a free-standing (001) film of 3 cation layers cut from polar orthorhombic (Pca21) Hf0.5Zr0.5O2, polar axis c, Hf and Zr in alternate planes, 1×2 cell, with 1 × (O²⁻ added on the positive face and O²⁻ taken off on the negative face) per 53 Å² cell by LDA on r2SCAN+rVV10 geometries (remark: not checked against measurements; the bare film is only metastable; it may have no barrier to the lower form; only metastable) => surface charge-pair formation energy E_f with respect to the clean film (per pair, negative when favoured) -1.927 eV